First-principles data

the gas-phase dissociative ionization e⁻ + Ga(NEt2) → Ga + NEt2⁺ (rearranged) + 2 e⁻ | ωB97M-V//ωB97X-D3(BJ) (remark: not checked against measurements) | Eth (thermochemical, 0 K): 8.13 eV
formation of SiHF2* and an adsorbed hydrogen atom from SiH2F2* on silicon-terminated C49-type TiSi2(021) (Miller indices for a < c < b) | RPBE//rev-vdW-DF2 | TS energy vs. gas-phase reactant: 0.49 eV
reaction Mo(N(CH3)2)2N* + H* → Mo(N(CH3)2)N* + HN(CH3)2* on Mo/N-terminated β-Mo2N(001) | harmonic transition-state theory on r2SCAN+rVV10//rev-vdW-DF2 (remark: the same calculation in rev-vdW-DF2 missed its lab check on barriers; the saddle is only one stage's, and another may be higher; DFT didn't follow the whole path) | common logarithm of the rate constant of the forward reaction in s⁻¹ per site, at 200 °C and unit coverages: -4.6 | common logarithm of the rate constant of the forward reaction in s⁻¹ per site, at 300 °C and unit coverages: -1.5 | common logarithm of the rate constant of the forward reaction in s⁻¹ per site, at 400 °C and unit coverages: 0.7 | log10 of the reverse rate constant in s⁻¹ at 300 °C, per site at unit coverages: 5.7
the Σ5 (210)[001] symmetric tilt grain boundary in fcc Cu, pulled along its normal at 0 K with the lateral lattice held, 30-site bicrystal 3.6 Å across at its narrowest with boundaries 12 Å apart, 450 eV cutoff, strain counted from the clean bicrystal's length, tension positive | r²SCAN (remark: not fully relaxed) | tensile stress at 18% strain: 10.7 GPa
the gas-phase reaction SiH3(vinyl) → SiH3 + vinyl | ωB97M-V//PBE0-D3(BJ) (remark: not checked against measurements) | bond strength as the dissociation enthalpy at T = 298 K: 406.0 kJ/mol | ΔG (298 K, 1 bar): 357 kJ/mol | ΔG (500 K, 1 bar): 323 kJ/mol | ΔG (700 K, 1 bar): 290 kJ/mol
cubic iridium (Fm-3m), free-standing 0.41 nm thick (110) film, 3 monolayers, 300 K, transport along [001] | RPBE on rescaled r2SCAN geometries (remark: not checked against measurements) | ballistic Landauer conductance per width: 7.48 G₀/nm | ballistic conductance per unit cross-sectional area: 1.41 ×10¹⁵ S/m² | ballistic G/A as a fraction of the bulk value: 0.699 | electrical conductivity normalized to the bulk value for the same constant relaxation time: 0.370
diamond-cubic Ge (Fd-3m), B on Ge's site, charge -1, no free-carrier scattering, 1e20 defects/cm³ | r2SCAN + T-matrix and Boltzmann transport (remark: this method missed its lab check on dopants that give free carriers) | mode-averaged phonon scattering rate at 0.5 THz due solely to defect-induced mass disorder: 0.0077 ns⁻¹ | mode-averaged phonon scattering rate at 1 THz due solely to defect-induced mass disorder: 0.12 ns⁻¹ | mode-averaged phonon scattering rate at 1.5 THz due solely to defect-induced mass disorder: 0.70 ns⁻¹ | mode-averaged phonon scattering rate at 2 THz due solely to defect-induced mass disorder: 4.1 ns⁻¹ | mode-averaged phonon scattering rate at 3 THz due solely to defect-induced mass disorder: 27 ns⁻¹ | mode-averaged phonon scattering rate at 4 THz due solely to defect-induced mass disorder: 40 ns⁻¹
a 4-layer stack of MoSe2 in AbA BcB CaC AcA stacking, sites lettered from the bottom, anions in capitals | rev-vdW-DF2 with spin-orbit coupling (remark: not checked against measurements) | valence-band maximum (VBM) at Γ vs. vacuum above the slab: -5.249 eV | VBM weight on layer 1 from the bottom: 4 % | VBM weight on layer 2 from the bottom: 31 % | VBM weight on layer 3 from the bottom: 50 % | VBM weight on layer 4 from the bottom: 14 % | EC − E_vac,top at 0.56 of the Γ→K path: -4.339 eV
extra Mg atom in organosilicate glass (SiCOH) with one methyl group to each Si, EF − E_VBM = Eg/2 | r²SCAN (remark: not checked against measurements; the glass is a bond-switching model) | charge state with the lowest formation energy: 2 e
amorphous Si3N4 film surface with NH2 and NH site densities of 4.3 and 4.3 nm⁻², respectively, reaction N-H* + Ru(EtCp)(dmpd) → N-Ru(EtCp)* + Hdmpd (Ru(EtCp)(dmpd) = (2,4-dimethylpentadienyl)(ethylcyclopentadienyl)ruthenium) at a full inhibitor layer of acetylacetone (enol) (bound by Hacac + NH2* → C5H7O2* + NH3; 3.4 per nm²), 10 Pa gas pressure, 1.16 nm² cell | transition-state theory on optB88-vdW//r2SCAN+rVV10 (remark: not checked against measurements; from a constrained structure, not a true saddle; its edge-sharing tetrahedra may be unusually reactive; one patch of a glass that a learned potential made; other bonds change too; the slab has a lower form; with estimated vibrations) | Arrhenius activation energy Ea with the adsorbed state as initial state, T = 250 °C: 5.84 eV | decadic logarithm of the rate coefficient in s⁻¹ for reaction out of the adsorbed state at 250 °C: -42.0 | base-10 logarithm of the reactive sticking coefficient, 250 °C: -52.9
(100)-oriented orthorhombic Hf0.5Zr0.5O2 on amorphous SiO2, O atom (bonded to 2 Hf at 1.99 to 2.54 Å and 1 Zr at 2.04 Å; 2.7 Å from the defect's centre; 3.1 Å into the orthorhombic Hf0.5Zr0.5O2 from the interface) at an O vacancy (charge -2; 5.7 Å into the orthorhombic Hf0.5Zr0.5O2 from the interface) in a stack | PBEsol ΔSCF on HSE06 geometries (remark: atoms' shifts narrowly missed their lab check; one small model of the interface; the alloy is an ordered stand-in) | O 1s core-level shift (CLS) referenced to the same atom in the defect-free cell: -0.25 eV | initial-state part of the defect-induced O 1s BE shift (same atom, with vs. without the defect): -0.10 eV | final-state (screening) contribution to the O 1s binding energy shift relative to the same atom in the defect-free structure: -0.15 eV
gas-phase reaction GaMe2(NC4H8) → GaMe2 + NC4H8, NC4H8: pyrrolidino | ωB97M-V//PBE0-D3(BJ) (remark: not checked against measurements) | bond strength as the dissociation enthalpy at T = 298 K: 325.5 kJ/mol | ΔG (298 K, 1 bar): 273 kJ/mol | ΔG (500 K, 1 bar): 235 kJ/mol | ΔG (700 K, 1 bar): 197 kJ/mol